{"compound": "Cd₄HgS₄Te", "space_group": "Cm, #8", "system": "(010) facet, slab thickness = 4.2 Å", "method": "LDA", "electron affinity [eV]": 3.86}
{"compound": "NaLiZnO₂", "space_group": "C2/m, #12", "system": "(100) facet, slab thickness = 15.8 Å", "method": "LDA", "remark": "doubtful: it includes the strain energy of another functional's geometry", "surface energy [J/m²]": 0.58}